| compound | space group | case | theory | remark | result |
|---|---|---|---|---|---|
| BN | F-43m | interstitial Cr, in the lowest form on its migration path | GGA-PBEsol | not checked against measurements | relaxation volume of the defect with charge 0 16.7 Å3 |
| zinc-blende ZnS | - | Al_{Zn}–H_{i} pair, lowest-energy structure taken separately for each charge | HSE | the pair may not be bound; not checked against measurements | ΔV_rel (q = +2, EF = EV) 18.7 Å3; relaxation volume ΔV_rel of the +2 charge state, Fermi energy at the conduction band edge 39.0 Å3; minimum dE_f/dε over defect orientations for biaxial tensile strain in the (001) plane, q = +2, EF at the VBM -85 meV/%; largest (most positive) strain derivative of the formation energy among defect orientations, (001) biaxial tension, charge state +2, Fermi level at the valence band maximum -66 meV/%; strain derivative of the defect formation energy for uniaxial stress along [110] (tensile strain positive), charge state +2, EF at the VBM, minimum over defect orientations -59 meV/%; max. dE_f/dε over orientations (uniaxial stress ∥ [110], tensile ε > 0, q = +2, EF = E_VBM) -27 meV/% |
| monoclinic HfO2 | P21/c | Ba on Hf's site next to N on O's site, in its lowest form at each charge | DD-r2SCAN | not checked against measurements | ΔV_rel (q = +3, EF = EV) 16.3 Å3; relaxation volume ΔV_rel of the +3 charge state, Fermi energy at the conduction band edge 20.1 Å3; change in formation energy per unit tensile biaxial strain in the (001) plane for charge state +3 with the Fermi level at the valence band maximum -321 meV/%; strain coefficient of the formation energy for uniaxial stress along [100], tension positive, charge state q = +3, EF = VBM -29 meV/% |
| wurtzite GaN | - | Ge_{Ga}–Mn_{Ga} pair, lowest-energy structure taken separately for each charge | HSE | the pair may not be bound; not checked against measurements | ΔV_rel (q = +2, EF = EV) -0.3 Å3; relaxation volume ΔV_rel of the +2 charge state, Fermi energy at the conduction band edge 11.9 Å3; change in formation energy per unit tensile biaxial strain in the (001) plane for charge state +2 with the Fermi level at the valence band maximum -81 meV/%; strain derivative of the defect formation energy for uniaxial stress along [100] (tensile strain positive), charge state +2, EF at the VBM, minimum over defect orientations -64 meV/%; max. dE_f/dε over orientations (uniaxial stress ∥ [100], tensile ε > 0, q = +2, EF = E_VBM) 6 meV/% |
| hexagonal La2O3 | P-3m1 | Ge on La's site next to Y on La's site, in its lowest form at each charge | DD-r2SCAN | not checked against measurements | ΔV_rel (q = +1, EF = EV) -6.2 Å3; relaxation volume ΔV_rel of the +1 charge state, Fermi energy at the conduction band edge -5.7 Å3; change in formation energy per unit tensile biaxial strain in the (001) plane for charge state +1 with the Fermi level at the valence band maximum 353 meV/%; strain coefficient of the formation energy for uniaxial stress along [100], tension positive, charge state q = +1, EF = VBM 68 meV/% |
| ZrHfO4 | Pc, monoclinic | C_{O}–Ga_{Hf} pair, atomically ordered alloy, global-minimum geometry for each charge state q | HSE | not checked against measurements | ΔV_rel (q = +1, EF = EV) 3.7 Å3; relaxation volume ΔV_rel of the +1 charge state, Fermi energy at the conduction band edge 5.4 Å3; change in formation energy per unit tensile biaxial strain in the (001) plane for charge state +1 with the Fermi level at the valence band maximum 25 meV/%; strain coefficient of the formation energy for uniaxial stress along [100], tension positive, charge state q = +1, EF = VBM -29 meV/% |
| beta-Ga2O3 | C2/m | Hf on Ga's site next to N on O's site, in its lowest form at each charge | DD-r2SCAN | the pair may not be bound; not checked against measurements | ΔV_rel (q = +2, EF = EV) 11.0 Å3; relaxation volume ΔV_rel of the +2 charge state, Fermi energy at the conduction band edge 25.4 Å3; change in formation energy per unit tensile biaxial strain in the (001) plane for charge state +2 with the Fermi level at the valence band maximum -348 meV/%; strain coefficient of the formation energy for uniaxial stress along [100], tension positive, charge state q = +2, EF = VBM -141 meV/% |
| wurtzite ZnO | P63mc, hexagonal | Os_{Zn}, lowest-energy structure taken separately for each charge | HSEsol | not checked against measurements | ΔV_rel (q = +2, EF = EV) 11.0 Å3; relaxation volume ΔV_rel of the +2 charge state, Fermi energy at the conduction band edge 15.7 Å3; change in formation energy per unit tensile biaxial strain in the (001) plane for charge state +2 with the Fermi level at the valence band maximum -178 meV/%; strain coefficient of the formation energy for uniaxial stress along [100], tension positive, charge state q = +2, EF = VBM -49 meV/% |